Simulation summary

Q: What does DFT (r2SCAN) give for Ga2Ti2O7 in P21/c, No. 14?
A: The K0 is 87 GPa.